DFT results

Y substituting for W in amorphous W39Si23N38, mean over sites; RPBE on r²SCAN geometries (remark: not checked against measurements; a learned potential made the glass; some hops don't start from their lowest state; some hops differ from the host atom's; only 2 sites gave a value; sites were chosen for an easy hop of the host's atom); binding energy to a neighbouring W vacancy (positive if they attract) -0.19 eV; activation energy of the vacancy hop relative to W's own (barrier difference less binding) -0.58 eV
Ti substituting for W in amorphous W50Si20N30, mean over sites; DFT-r2SCAN (remark: not checked against measurements; a learned potential made the glass; some hops don't start from their lowest state; sites were chosen for an easy hop of the host's atom); binding energy to a neighbouring W vacancy (positive if they attract) 0.25 eV; activation energy of the vacancy hop relative to W's own (barrier difference less binding) -0.69 eV
Au substituting for W in amorphous W39Si23N38, mean over sites; RPBE on r²SCAN geometries (remark: not checked against measurements; a learned potential made the glass; only 1 site gave a value; sites were chosen for an easy hop of the host's atom); binding energy to a neighbouring W vacancy (positive if they attract) 1.34 eV; activation energy of the vacancy hop relative to W's own (barrier difference less binding) -1.53 eV
Y substituting for W in amorphous W50Si20N30, mean over sites; DFT-r2SCAN (remark: not checked against measurements; a learned potential made the glass; the glass settled further at some sites; some hops differ from the host atom's; sites were chosen for an easy hop of the host's atom); binding energy to a neighbouring W vacancy (positive if they attract) 1.55 eV
Na on W's site in amorphous Ru46W28N26, mean over sites; PBEsol on r²SCAN geometries (remark: not checked against measurements; a learned potential made the glass; only 1 site gave a value; sites were chosen for an easy hop of the host's atom); binding energy to a neighbouring W vacancy (positive if they attract) -0.82 eV; barrier to hop into a neighbouring W vacancy 0.14 eV; activation energy of the vacancy hop relative to W's own (barrier difference less binding) -0.60 eV
Ru on W's site in amorphous W39Si23N38, mean over sites; RPBE on r²SCAN geometries (remark: not checked against measurements; a learned potential made the glass; some hops differ from the host atom's; sites were chosen for an easy hop of the host's atom); binding energy to a neighbouring W vacancy (positive if they attract) 0.16 eV